First-principles data

When Ti₄NiSi₄ (space group Pnma) is calculated with DFT-r2SCAN, the Bader partial charge averaged over Ti sites is 1.25 e, the Bader partial charge averaged over Ni sites is -0.77 e and the Bader partial charge averaged over Si sites is -1.06 e.